First-principles data

| Crystal | Symmetry | Case | Functional | Remark | Result |
|---|---|---|---|---|---|
| bixbyite In2O3 | Ia-3 | K on In's site, S6-symmetric In site, charge -2 | PBEsol | - | K-O bond length (6 nearest O atoms) 2.50 Å |
| α-cristobalite SiO2(101) with 4.9 single silanols per nm² | - | N atom (in C12H34N4Zr; bonded to H, 2 C and Zr) of reacted Zr(NEtMe)4 (turned into C12H34N4Zr (with H2 from the slab, on O)), coverage 0.61 per nm² | HSE06 ΔSCF on r2SCAN+rVV10 geometries | not checked against measurements; other products may be lower | N 1s binding energy shift relative to N bonded to 2 C and Zr in gas-phase TEMAZ 3.10 eV |
| Si (silicon) | - | complex formed by C at a substitutional site and Zn at a substitutional site (C(Si)–Zn(Si)), net spin 1 μB at charge -1 and 0 μB at charge -2 | r2SCAN | such values missed their lab check | lattice relaxation energy in charge state -1, starting from the relaxed structure of charge state -2 0.06 eV; Huang–Rhys factor on the q = -1 potential energy surface, starting from the q = -2 structure 2.8; effective mode energy in charge state -1, one-dimensional -1/-2 configuration coordinate 21 meV; lattice relaxation energy in charge state -2, starting from the relaxed structure of charge state -1 0.10 eV; Huang–Rhys factor on the q = -2 potential energy surface, starting from the q = -1 structure 4.2; effective mode energy in charge state -2, one-dimensional -1/-2 configuration coordinate 25 meV |
| wurtzite GaN co-doped with Zn (4.17% of cation sites) and Zr (4.17% of cation sites) | - | stress-free, one quasi-random Ga44Zn2Zr2N48 cell | r2SCAN | not checked against measurements | thickness-extensional coupling factor squared, k_t² 1.9 % |
| amorphous InGaZnO4 quenched at 270 K/ps | - | Ga atom (bonded to 5 O; to 4 O without the defect; 3.35 Å from the defect) at an O vacancy (charge +2; the missing O was bonded to 1 In and 2 Ga; nearest metals Ga at 2.1 Å, In at 2.2 Å, Ga at 2.4 Å, Zn at 3.0 Å and Ga at 3.0 Å) | r2SCAN | not checked against measurements; a learned potential made the glass; includes a lasting rearrangement of the glass; without the cell's charged background, about 0.2 eV higher per unit of positive charge; with the core hole its sign may differ | initial-state gallium 1s core-electron binding energy minus its mean value in the film without defects 0.00 eV; defect-induced initial-state shift in the Ga 1s binding energy of the same atom -0.15 eV |
| wurtzite Al0.75Sc0.25N co-doped with Mg (8.33% of cation sites) and Ti (8.33% of cation sites) | - | stress-free, one quasi-random Al28Sc12Ti4Mg4N48 cell | HSE06 | the same calculation in r2SCAN+rVV10 missed its lab check | thickness-extensional coupling factor squared, k_t² 21.3 % |
| the gas-phase dissociative electron attachment e⁻ + SnCp(OH) → SnCp⁻ (rearranged) + OH | - | - | ωB97M-V//ωB97X-D3(BJ) | not checked against measurements | thermodynamic threshold energy at 0 K 3.23 eV |
| Cl_O defect in a-Ga-Zn-O (Ga/Zn = 1/5) | - | mean over sites, Fermi level at the conduction band minimum, against ½Cl2 and ½O2 | HSE06 (relaxed in HSE06) | a learned potential made the glass; not checked against measurements; some of its traps are shallow in r2SCAN, and may ionise in a larger cell | formation energy in charge state -1 2.37 eV |
| epitaxial Ni film lattice-matched in plane to bare cubic TaN(100) | - | - | r2SCAN+rVV10 | this method missed its lab check on wetting; includes a change of the substrate itself; a soft, vacancy-free slab, unlike the real crystal; the slab's layers can slide, which moves energies by 0.2 eV | ΔE per atom for adding monolayer 3 from unstrained bulk metal 0.09 eV |
| amorphous MoO3 with 4.1 OH per nm² (a model of molybdenum's native oxide) versus amorphous SiO2 with 4.1 OH per nm² | - | initial uptake of HfCl4 after the inhibitor trimethoxy(propyl)silane (100 Pa; a layer with a one-molecule gap in each cell wherever it stays), precursor at 10 Pa | transition-state theory on rev-vdW-DF2//r2SCAN+rVV10 (no better than guessing on published processes) | this method missed its lab check on sticking probabilities; first steps on ideal surfaces, not a film's selectivity; one patch of a glass that a learned potential made; the slab has a lower form; this approach missed its lab check on selectivity; uptake on oxidised Mo is rough | lg of the uptake rate on surface-oxidised Mo relative to that on SiO2, at 150 °C -0.1; lg of the uptake rate on surface-oxidised Mo relative to that on SiO2, at 250 °C 0.0; lg of the uptake rate on surface-oxidised Mo relative to that on SiO2, at 350 °C 0.2 |
| Hf0.5Zr0.5O2:Sc (Pca2₁, 6.25% cation-site substitution, 1.56% of O sites vacant for charge balance) | - | clamped to the polar phase's (001) plane at -3% biaxial strain, in its own lowest orientation, one quasi-random Hf15Zr15Sc2O63 cell | LDA | not checked against measurements | energy difference from the polar Pca2_1 film, E − E_film(Pca2_1) -63.0 meV per formula unit |
| gaseous TiF4(SMe2) | - | name: (dimethyl sulfide)tetrafluorotitanium | ωB97M-V without VV10//ωB97X-D3(BJ) | - | μ 4.82 D |
| dissociative attachment process e + MgCl(NH2) → Cl⁻ + Mg(NH2) in the gas phase | - | - | B2GP-PLYP-D3(BJ)//ωB97X-D3(BJ) | not checked against measurements | thermodynamic threshold energy at 0 K 1.28 eV |
| polar orthorhombic (Pca21) Hf0.5Zr0.5O2 with Te on 12.5% of the cation sites | - | stress-free, one quasi-random Hf14Zr14Te4O64 cell | r2SCAN+rVV10 | - | average transverse effective charge Z*T of Te 5.54 e; average transverse effective charge Z*T of Hf 5.32 e; average transverse effective charge Z*T of Zr 5.38 e; average transverse effective charge Z*T of O -2.69 e |
| In-Ga-Zn oxide (amorphous, 2:1:2 metal atomic ratio) | - | In atom (with a share of the trapped electrons; neighbours O at 2.02, 2.08, 2.13 and 2.44 Å; nearest metal Zn at 2.72 Å; 2.02 Å from the defect) at an O vacancy (charge 0; the missing O was bonded to 1 In and 3 Zn; nearest metals Zn at 1.5 Å, Zn at 1.6 Å, In at 2.0 Å, Zn at 3.1 Å and Ga at 3.6 Å) | HSE06 ΔSCF on r2SCAN geometries | not checked against measurements; a learned potential made the glass | In 3d core-level binding energy shift relative to the In average in the defect-free film -0.23 eV |
| slab model of the tetragonal HfO2 (110) surface (P42/nmc, free-standing, 6 cation layers) | - | indexed on a 3.6 × 3.6 × 5.2 Å cell, 1×2 cell, bare, held to its symmetry | r2SCAN+rVV10 | this method missed its lab check; keeps its phase only while its symmetry is held | Δd_1,2/d_bulk (cation layers counted from the surface, average of both surfaces) -4.0 %; Δd_2,3/d_bulk (cation layers counted from the surface, average of both surfaces) 2.6 %; Δd_3,4/d_bulk (cation layers counted from the surface, average of both surfaces) -0.1 % |
| NbAl3 | I4/mmm | D022 structure, in tension along [110], other stresses relaxed | PBEsol | the same calculation in r2SCAN missed its lab check | ideal tensile strength (first maximum of the true stress) 25.8 GPa |
| gas-phase DEA pathway from SiF(NCO) to the fragment anion NCO⁻ and its neutral counterpart SiF | - | - | r2SCAN-D4//ωB97X-D3(BJ) | not checked against measurements | thermodynamic threshold energy at 0 K 1.48 eV |
| the reaction CH3O* → CH3* + O* on Ni/Si-terminated NiSi(111) | - | - | harmonic transition-state theory on rev-vdW-DF2 | this method missed its lab check on barriers | 200 °C forward rate constant, log10(k/s⁻¹) -2.1; 300 °C forward rate constant, log10(k/s⁻¹) 0.7; 400 °C forward rate constant, log10(k/s⁻¹) 2.6; log10 of the reverse reaction rate per site in s⁻¹ at unit coverages and 300 °C -11.5 |
| W(CH3)F5 adsorbed on W(110) | - | - | optB88-vdW//rev-vdW-DF2 | the same calculation in rev-vdW-DF2 missed its lab check; some starts fell apart, so it may be short-lived | ΔE_form (ref. W(s), CH4(g), HF(g), H2(g)) -3.78 eV |
| tetragonal (P42/nmc) Hf0.5Zr0.5O2 doped with 6.25 at.% Ti (cation basis) | - | clamped to the polar phase's (001) plane at 0% biaxial strain, in its own lowest orientation, one quasi-random Hf15Zr15Ti2O64 cell | r2SCAN+rVV10 | the tetragonal cell is distorted, and is tetragonal only on average | cell volume divided by the number of cation sites 33.30 Å³; mean biaxial stress (tension positive) -0.9 GPa |
| gaseous TiCp2Cl⁻ | - | anion of: chlorobis(cyclopentadienyl)titanium | ωB97M-V//ωB97X-D3(BJ) | - | multiplicity of the electronic ground state 3 |
| interstitial H near the interface of amorphous Al2O3 on amorphous SiO2 | - | 2.1 Å into the amorphous Al2O3 from interface 1, bonded to 1 O at charge +1, bonded to 2 Al at charge -1 | HSE06 | one site in one model; its depth differs with its charge | total spin magnetic moment (q = +1) 0.00 μB; nearest-neighbour distance of the H atom (H–O), q = +1 0.966 Å; IAO atomic charge of H for the defect in charge state +1 0.38 e |
| In-Ga-Zn oxide (amorphous, 2:2:1 metal atomic ratio) | - | hydroxyl's O at interstitial H (charge -1; with two electrons trapped on metals) | LAK ΔSCF on r2SCAN geometries | a learned potential made the glass; without the cell's charged background, about 0.2 eV higher per unit of positive charge; some sites may ionize in a larger cell; some sites aren't minima in HSE06; some sites include a lasting rearrangement of the glass; most sites are probably less stable than at charge +1 | mean O 1s core-level binding-energy shift over 32 sites (relative to the O mean in the defect-free film) 1.09 eV; O 1s core-level shift (CLS) from the mean O 1s BE of the defect-free film, minimum across 32 sites 0.13 eV; highest of 32 site-resolved oxygen 1s binding-energy shifts, with the oxygen mean in the defect-free film taken as zero 2.29 eV; avg. ΔBE(O 1s) (4 sites bonded to 2 In, vs. mean O BE of the defect-free film) 0.56 eV; mean O 1s binding-energy shift of the 4 sites coordinated by 2 In and 1 Ga, referenced to the mean for O in the defect-free film 1.42 eV; mean O 1s binding-energy shift of the 5 sites coordinated by 2 In and 1 Zn, referenced to the mean for O in the defect-free film 1.09 eV |